Within PBE+D3(BJ), an atomically thin sheet of monoclinic TiZr2SSe5 (space group Cm, #8) (1 layer) (remark: doubtful: the gap is so narrow that the bands may be crossed or inverted) is found to have a calculated bandgap energy of 0.05 eV.

rutile TiO2 was studied in HSE03, where its calculated bandgap energy equals 3.14 eV. When TiO2 (P42/mnm) is measured, the band gap is 3.06 eV (rutile, 298 K).

Within HSE06@PBE, monoclinic BiSbS3 (space group Cm, #8) is found to have a calculated bandgap energy of 0.82 eV.

Within PBEsol, the (11-20) surface of Ge2SiC (space group P3m1) (8.8 Å film) is found to have a calculated bandgap energy of 0.00 eV.

Within HSE06@PBE, trigonal ordered Hg0.25Zn0.75S (space group P3m1, #156) is found to have a calculated bandgap energy of 1.92 eV.

monoclinic ordered HfSnS1.5Se2.5 (space group Pm, #6) was studied in r²SCAN+rVV10, where its calculated bandgap energy equals 0.00 eV.

Within PBEsol, trigonal GaAl2As3 (space group P3m1, #156) is found to have a calculated bandgap energy of 1.07 eV.

the orthorhombic B3Sb2As (100) surface (space group Imm2, #44) (5.4 Å film) was studied in PBEsol, where its calculated bandgap energy equals 0.00 eV.

Within revTPSS, the orthorhombic MgCO3 (110) surface (space group Pnma, #62) (4.7 Å film) is found to have a calculated bandgap energy of 4.37 eV.

Si2GeO6 (space group C222) was studied in B3LYP, where its calculated bandgap energy equals 6.60 eV.

Within PBE, In2SeS (space group R3m) is found to have a calculated bandgap energy of 0.55 eV.

the orthorhombic ordered Sb0.5PAs0.5Ga (100) surface (space group Imm2, #44) (3.9 Å film) was studied in PBEsol (remark: doubtful: the gap is so narrow that the bands may be crossed or inverted), where its calculated bandgap energy equals 0.13 eV.

Within PBE, a thin (010)-oriented layer of ZrCaSi2 (about 8 Å thick (on the ordered crystal's own axes), with La for the outermost Ca) is found to have a calculated bandgap energy of 0.00 eV.

Within WC, cubic Co2AlBe (space group Fm-3m, #225) is found to have a calculated bandgap energy of 0.00 eV.

the orthorhombic SnInPt (010) surface (space group Pmmn, #59) (6.8 Å film) was studied in PBEsol, where its calculated bandgap energy equals 0.00 eV.

Within r²SCAN+rVV10, the (100) surface of TiMoSi2 (space group Pmn21) (7.9 Å film) is found to have a calculated bandgap energy of 0.00 eV.